Simulation summary

We ran scalar-relativistic MP2 on a two-atom system of uncharged O and Nb in free space (lowest electronic state found, head-on collision, by centre-of-mass energy) (remark: not checked against measurements) and found that its closest-approach distance at 1000 eV is 0.4348 angstrom.
When a two-atom system of uncharged Ru and Xe in free space (lowest electronic state found, head-on collision, by centre-of-mass energy) is calculated with scalar-relativistic CCSD(T) (remark: not checked against measurements), the closest-approach distance at 1 eV is 2.353 angstrom, the closest-approach distance at 3 eV is 2.061 angstrom, the closest-approach distance at 10 eV is 1.792 angstrom, the closest-approach distance at 30 eV is 1.530 angstrom, the closest-approach distance at 100 eV is 1.241 angstrom and the closest-approach distance at 300 eV is 0.981 angstrom.
When a two-atom system of uncharged N and Y in free space (lowest electronic state found, head-on collision, by centre-of-mass energy) is calculated with scalar-relativistic MP2 (remark: not checked against measurements), the closest-approach distance at 1000 eV is 0.4136 angstrom and the closest-approach distance at 3000 eV is 0.266 angstrom.
When a two-atom system of uncharged Pd and W in free space (lowest electronic state found, head-on collision, by centre-of-mass energy) is calculated with scalar-relativistic CCSD(T) (remark: not checked against measurements; lacks spin-orbit coupling, which matters here), the closest-approach distance at 1 eV is 1.857 angstrom, the closest-approach distance at 3 eV is 1.765 angstrom, the closest-approach distance at 10 eV is 1.610 angstrom, the closest-approach distance at 30 eV is 1.413 angstrom and the closest-approach distance at 100 eV is 1.174 angstrom.